Simulation summary

CuAgBiF8 (Cm), -1.5% uniaxial strain along [100] | r2SCAN | maximum spin magnetic moment on a single atom 0.775 Bohr magnetons